TaI4 (#12) by r²SCAN+rVV10 → E_f -0.52 eV atom⁻¹